Computed values

Q: What does HSE06 on r2SCAN geometries give for a Ga atom (bonded to 5 O; 3.70 Å from the defect) at interstitial H (charge +1; as a hydroxyl; nearest metals Ga at 2.4 Å, Zn at 2.5 Å, Ga at 3.1 Å, Ga at 3.2 Å and Ga at 3.3 Å) in amorphous InGaZnO_x (In/Ga/Zn molar ratio 1/4/1) (remark: such values missed their lab check; a learned potential made the glass; includes a lasting rearrangement of the glass)?
A: The quadrupole coupling C_Q of ⁷¹Ga is -7.4 MHz.

Q: What does r²SCAN give for a Ga atom (neighbours O at 1.86, 1.87, 1.90, 1.91 and 2.22 Å; nearest metal Ga at 2.86 Å; 3.27 Å from the defect) at an O vacancy (charge +2; the missing O was bonded to 3 Ga; nearest metals Ga at 1.8 Å, Ga at 2.1 Å, Ga at 2.4 Å, Ga at 2.8 Å and Ga at 3.3 Å) in amorphous-phase Ga2O3 (remark: such values missed their lab check; a learned potential made the glass; the structure isn't a minimum in HSE06; includes a lasting rearrangement of the glass)?
A: The quadrupole coupling C_Q of ⁷¹Ga is 15.3 MHz and the field-gradient asymmetry η is 0.23.

Q: What does LAK on r2SCAN geometries give for a Ga atom (bonded to 4 O; 2.66 Å from the defect) (the higher in coupling of 2 such) at an O vacancy with two H 2.7 and 4.2 Å away (charge +2; as one H on metal and a hydroxyl; the missing O was bonded to 3 Ga; the metals nearest to the vacant site are Ga at 2.0 Å, Ga at 2.1 Å, Ga at 2.4 Å, Ga at 2.8 Å and Ga at 3.4 Å) in amorphous Ga-Zn-O with Ga:Zn = 5:1 (remark: such values missed their lab check; a learned potential made the glass)?
A: The quadrupole coupling C_Q of ⁷¹Ga is 34.2 MHz.

Task: estimate the r2SCAN with semicore states result for a Ga atom (bonded to 4 O at 1.81 to 1.98 Å) in amorphous In-Ga-O with In:Ga = 1:5 (quenched sample no. 3, free of defects) (remark: such values missed their lab check; a learned potential made the glass).
Answer: quadrupole coupling C_Q of ⁷¹Ga -26.8 MHz

Q: What does HSE06 on r2SCAN geometries give for a Ga atom (with a share of the trapped electrons; neighbours O at 1.87, 1.99 and 2.07 Å; nearest metal In at 2.62 Å; 1.78 Å from the defect) at an O vacancy holding one H (charge -1; as H on metal; the missing O was bonded to 2 In and 1 Ga; nearest metals In at 1.6 Å, Ga at 1.8 Å, In at 2.5 Å, Ga at 3.1 Å and Ga at 3.3 Å) in amorphous In-Ga-O with In:Ga = 1:2 (remark: such values missed their lab check; a learned potential made the glass; metals trap two of the electrons, and in HSE06 such forms are almost never as stable as charge +1)?
A: The quadrupole coupling C_Q of ⁷¹Ga is -40.8 MHz and the field-gradient asymmetry η is 0.15.

Q: What does LAK on r2SCAN geometries give for a Ga atom (bonded to 4 O; 3.49 Å from the defect) at an O vacancy (charge 0; the missing O was bonded to 1 In and 2 Ga; nearest metals Ga at 1.7 Å, Ga at 1.8 Å, In at 2.6 Å, In at 3.2 Å and Zn at 3.5 Å) in amorphous InGaZnO_x (In/Ga/Zn molar ratio 2/3/1) (remark: such values missed their lab check; a learned potential made the glass)?
A: The quadrupole coupling C_Q of ⁷¹Ga is 27.2 MHz.

Q: What does HSE06 on r2SCAN geometries give for a Ga atom (bonded to 5 O; 3.89 Å from the defect) at an O vacancy holding one H (charge +1; as H on metal; the missing O was bonded to 2 In and 2 Ga; nearest metals Ga at 1.6 Å, In at 2.2 Å, In at 2.3 Å, Ga at 2.6 Å and Ga at 3.6 Å) in amorphous In-Ga-O with In:Ga = 1:1 (remark: such values missed their lab check; a learned potential made the glass)?
A: The quadrupole coupling C_Q of ⁷¹Ga is 23.7 MHz.

Q: What does r²SCAN give for a Ga atom (bonded to 4 O; 3.01 Å from the defect) at interstitial H (charge -1; as a hydroxyl; nearest metals Ga at 2.5 Å, Zn at 2.5 Å, Zn at 2.5 Å, Ga at 3.0 Å and Ga at 3.0 Å) in amorphous Ga-Zn oxide (Ga:Zn = 2:1) (remark: such values missed their lab check; a learned potential made the glass; metals trap two of the electrons; includes a lasting rearrangement of the glass)?
A: The quadrupole coupling C_Q of ⁷¹Ga is -13.9 MHz and the field-gradient asymmetry η is 0.42.